When NaAu3O4 (P2_1/c) is calculated with r2SCAN meta-GGA, the volume is 14.3 Å³ per atom.

When the (111) facet of cesium silver indium chloride double perovskite (Fm-3m) is calculated with r2SCAN meta-GGA, the surface energy is 0.22 J/m².

When Cu2MgSiTe3S (Cm) is calculated with HSE06 hybrid DFT, the theoretical least direct gap is 1.73 eV.

We ran vdW-DF-cx on LiPb3O6 (R3) and found that its density is 8.64 g/cm³, its energy above competing phases is 25 meV/atom and its states at Fermi level is 0.23 per eV per atom.

We ran r2SCAN meta-GGA on YGaTeO6 (P-31c) and found that its energy of formation is -2.25 eV per atom.

We ran r2SCAN meta-GGA on Ta3S4 (P6_3/m) and found that its spin polarisation of the current, negative for the minority spin is 0.00 %, its lowest plasma frequency of any direction is 0.80 eV, its highest plasma frequency of any direction is 3.16 eV, its resistivity times mean free path is 40.9 10⁻¹⁶ Ω m², its resistivity times mean free path, along the best axis is 16.7 10⁻¹⁶ Ω m² and its resistivity times mean free path, along the worst axis is 149.4 10⁻¹⁶ Ω m².

When the (103) surface of Tb4RuTe (Pnma) is calculated with r2SCAN meta-GGA, the surface energy is 0.83 J/m².

When LaMn2Si2 (I4/mmm) is calculated with r2SCAN meta-GGA, the density is 5.48 g/cm³, the energy above competing phases is -79 meV/atom, the cohesive energy is 4.58 eV/atom and the states at Fermi level is 0.58 per eV per atom.

When Sc2SiTe (R-3m) (temperature: 300, mass of: Te, mass: 28.1) is calculated with Boltzmann equation in the hybrid HSE06, with Te's mass set to 28.1 (remark: without scattering by electrons; metallic, and in good metals electrons carry most of the heat; the lattice part leaves out scattering by electrons, so may be too high), the mean lattice thermal conductivity at 300 K by the Boltzmann equation in HSE06, with one element's mass changed is 18.03 W/(m K), the lattice thermal conductivity in its best direction at 300 K by the Boltzmann equation in HSE06, with one element's mass changed is 18.67 W/(m K), the lattice thermal conductivity in its worst direction at 300 K by the Boltzmann equation in HSE06, with one element's mass changed is 16.77 W/(m K), the ratio of the best direction's lattice thermal conductivity to the worst's at 300 K by the Boltzmann equation in HSE06, with one element's mass changed is 1.11, the mean lattice thermal conductivity with one isotope of each element at 300 K by the Boltzmann equation in HSE06, with one element's mass changed is 18.21 W/(m K) and the lattice thermal conductivity along a at 300 K by the Boltzmann equation in HSE06, with one element's mass changed is 18.67 W/(m K).

We ran r2SCAN+rVV10 on the (010) surface of CsDyCdTe3 (Cmcm) (remark: may be polar) and found that its surface energy is 0.63 J/m².

We ran HSE06+D3 on SbSeBr (antimony selenobromide) (Pnma) and found that its theoretical least direct gap is 2.13 eV, its density is 5.73 g/cm³ and its energy above competing phases is -28 meV/atom. When SbSeBr (Pnma) is measured, the density is 5.57 g/cm³ (298 K, X-ray).

When Y2TeSe2 (Immm) (temperature: 600, carriers: holes, doping: 19) is calculated with r2SCAN meta-GGA, the ratio of the best axis's peak power factor with holes at 600 K by AMSET to the worst axis's at that doping is 3.6, the peak figure of merit with holes at 600 K for an assumed lattice is 0.32, the holes' deformation potential is 1.9 eV and the electronic permittivity, as AMSET was given it is 6.8.

When Nd5GaTe4 (I4/m) is calculated with Meep, on r2SCAN+rVV10, the wire-grid extinction ratio at 365 nm is 16.3 dB and the wire-grid transmittance at 365 nm is 71 %.

When Cu2AlBS4 (I-4) (temperature: 300, mass of: Cu, mass: 27.0) is calculated with Boltzmann equation in r2SCAN+rVV10, with Cu's mass set to 27, the mean lattice thermal conductivity at 300 K by the Boltzmann equation in r2SCAN, with one element's mass changed is 11.82 W/(m K), the lattice thermal conductivity in its best direction at 300 K by the Boltzmann equation in r2SCAN, with one element's mass changed is 12.64 W/(m K), the lattice thermal conductivity in its worst direction at 300 K by the Boltzmann equation in r2SCAN, with one element's mass changed is 11.40 W/(m K), the ratio of the best direction's lattice thermal conductivity to the worst's at 300 K by the Boltzmann equation in r2SCAN, with one element's mass changed is 1.11, the mean lattice thermal conductivity with one isotope of each element at 300 K by the Boltzmann equation in r2SCAN, with one element's mass changed is 11.89 W/(m K) and the mean width of the phonons, as a share of their frequency, at 300 K by the Boltzmann equation in r2SCAN, with one element's mass changed is 1.70 %.

We ran r2SCAN+rVV10 on SrRhBi2 (Cmcm) and found that its volume is 26.2 Å³ per atom.

When Ce5N4F (C2/m) is calculated with r2SCAN meta-GGA, the energy of formation is -1.95 eV per atom.

We ran r2SCAN meta-GGA on the (11-1) surface of B-Nb2O5 (C2/c) and found that its surface energy is 0.90 J/m².

When WGe2 (tungsten digermanide) (I4/mmm) is calculated with r2SCAN meta-GGA, the shear modulus is 154 GPa and the Young's modulus is 365 GPa.

We ran r2SCAN+U on SrSCl (Immm) and found that its share of the heat-carrying phonons' scattering that is by four-phonon collisions at 300 K by the Boltzmann equation in r2SCAN+U is 12.6 %.

We ran r2SCAN meta-GGA on Zr3Al2N (P4_132) (without spin polarization) and found that its shear modulus is 90.3 GPa and its Young's modulus is 225 GPa.

When PbDy2O2 (I4/mmm) is calculated with r2SCAN meta-GGA, the density is 9.16 g/cm³, the energy above competing phases is -43 meV/atom and the states at Fermi level is 0.24 per eV per atom.

When MgInAlS4 (I-4) is calculated with HSE06 hybrid DFT, the theoretical band gap is 3.63 eV.

When Ba3Rh2In2 (Pbcm) is calculated with r2SCAN+rVV10, the volume is 29.7 Å³ per atom.

We ran r2SCAN meta-GGA on CaLaHg6 (P-6m2) and found that its spin polarisation of the current, negative for the minority spin is 0.00 %, its lowest plasma frequency of any direction is 4.39 eV, its highest plasma frequency of any direction is 4.52 eV, its resistivity times mean free path is 14.9 10⁻¹⁶ Ω m², its resistivity times mean free path, along the best axis is 14.5 10⁻¹⁶ Ω m² and its resistivity times mean free path, along the worst axis is 15.1 10⁻¹⁶ Ω m².

We ran G0W0@r2SCAN on RhSbAs (P2_1/c) and found that its electrons' onset of fast impact ionisation by G0W0 is 3.48 eV, its theoretical band gap by G0W0, as the ionisation rates use it is 0.77 eV, its holes' onset of fast impact ionisation by G0W0 is 3.4 eV and its lifetime of electrons 15 eV above the conduction bottom by G0W0 is 0.62 fs. Measurements on it find a band gap of 0.4 eV (ceramic, 300 to 500 K, thermal gap, approximate, resistivity vs temperature).

When KBePO4 (Pna21) is calculated with r2SCAN meta-GGA, the bulk modulus is 62 GPa.

We ran HSE06 hybrid DFT on GdSeF (P4/nmm) and found that its theoretical least direct gap is 1.82 eV.

We ran r2SCAN+rVV10 on AgAl5S8 (F-43m) and found that its bulk modulus is 94 GPa.

We ran Boltzmann equation in r2SCAN+rVV10, with Sr's mass set to 40.1 on Sr5Sn2As6 (Pbam) (temperature: 300, mass of: Sr, mass: 40.1) and found that its mean lattice thermal conductivity at 300 K by the Boltzmann equation in r2SCAN, with one element's mass changed is 2.14 W/(m K), its lattice thermal conductivity in its best direction at 300 K by the Boltzmann equation in r2SCAN, with one element's mass changed is 3.41 W/(m K), its lattice thermal conductivity in its worst direction at 300 K by the Boltzmann equation in r2SCAN, with one element's mass changed is 1.48 W/(m K), its ratio of the best direction's lattice thermal conductivity to the worst's at 300 K by the Boltzmann equation in r2SCAN, with one element's mass changed is 2.31, its mean lattice thermal conductivity with one isotope of each element at 300 K by the Boltzmann equation in r2SCAN, with one element's mass changed is 2.15 W/(m K) and its mean width of the phonons, as a share of their frequency, at 300 K by the Boltzmann equation in r2SCAN, with one element's mass changed is 1.46 %.

When TiCo6Ge6 (P6/mmm) is calculated with r2SCAN meta-GGA, the volume is 12.6 Å³ per atom.

When CaCu5-type GdCo5 is calculated with r2SCAN meta-GGA, the energy of formation is -0.06 eV per atom.

When NdMg3 (Fm-3m) is calculated with DFT (PBEsol), the phonon-limited resistivity at 300 K along the best direction is 20.48 μΩ cm, the ratio of the highest to the lowest resistivity by direction is 1.00, the phonon-limited resistivity at 77 K by Ziman's formula is 3.76 μΩ cm, the rise of the phonon-limited resistivity with temperature at 300 K is 0.355 % per K, the Drude lifetime of the electrons at 300 K is 12.9 fs and the plasma energy in PBEsol is 4.30 eV.